Within r2SCAN+rVV10, (tert-butyl)phosphine adsorbed on Cl-passivated Si(100)-2×1 with each dimer atom bonded to one Cl (1.18 nm² surface unit cell) is found to have a minimum interatomic distance between P of the adsorbed molecule and Cl of the substrate surface of 3.70 Å.